## ordered Li₃As₀.₅Sb₀.₅ in P6̄m2, neutral Li-site vacancy (next to 3 Sb), 24-atom cell
Hartree-Fock results
calculated widest gap near the Fermi level: 1.772 eV
calculated gap between filled and empty levels: 0.000 eV

## Ni3Cu in P4/mmm
HSE06 results
density of states within about 0.2 eV of the Fermi level: 0.424 states/eV per atom
spin polarisation near the Fermi level: -49.40 %
largest spin moment on one atom: 0.990 μB